| compound | symmetry | case | functional | remark | result | observed |
|---|---|---|---|---|---|---|
| BaRuP | P4/nmm | (101) surface, 7.4 Å film | DFT-PBEsol | - | average DOS within approximately ±0.2 eV of the Fermi level 0.530 states/eV per atom | - |
| orthorhombic La2AgCu | #26 | - | MACE-MPA-0 (machine-learned potential) | - | bulk modulus B_0 46 GPa | - |
| tetragonal VW4O12 | #139 | neutral vanadium antisite on the W site, 34 atoms per supercell | HISS | - | total spin magnetic moment of the cell 6.819 μB; maximum site-projected spin moment 1.842 μB | - |
| monoclinic In2Ga2Al3As7 | #8 | v_As^× defect (site 2 of 7), 56 atoms per supercell | hybrid DFT (HSE06) | doubtful | total spin magnetic moment of the cell 0.500 μB; maximum site-projected spin moment 0.077 μB | - |
| LiNbO3-type ZnTiO3 | R3c | Mn substituting for Zn, 25% Mn | hybrid DFT (HSE06) | - | calculated widest band gap in the vicinity of the Fermi level 3.015 eV; calculated occupied-unoccupied gap 3.015 eV; total spin magnetic moment of the cell 5 μB; maximum site-projected spin moment 4.526 μB | undoped ZnTiO3 (R-3): band gap 3.1 eV |
| (001)-oriented orthorhombic TaW5Mo6 surface | #71 | 20.1 Å thick | DFT (r2SCAN) | - | γ_surf 3.29 J m-2 | - |
| (110)-oriented tetragonal Ga2SiSe surface | #122 | 6.0 Å thick | hybrid DFT (HSE06) | - | valence band maximum below the vacuum level 5.39 eV | - |
| InAl3PAs3 | P3m1 | (11-20) surface, 4.0 Å film | hybrid DFT (HSE06) | - | valence band maximum below the vacuum level 6.14 eV | - |
| (100)-oriented orthorhombic MgLaNO surface | #29 | 11.4 Å thick | DFT-PBEsol | - | valence band maximum below the vacuum level 3.56 eV | - |
| triclinic ordered ReS0.5Se0.5Te | #2 | freestanding sheet, 3 layers thick | DFT (LDA) | - | conduction band minimum below the vacuum level 4.32 eV | - |
| orthorhombic ordered BaSe0.25Te0.75 | #65 | - | hybrid DFT (HSE06) | - | m_h* (harmonic average over directions) 0.424 m0 | - |
| tetragonal Mg4ScZn5 | #123 | Zn_Sc^× defect, 40 atoms per supercell | HISS | - | average DOS within approximately ±0.4 eV of the Fermi level 0.289 states/eV per atom | - |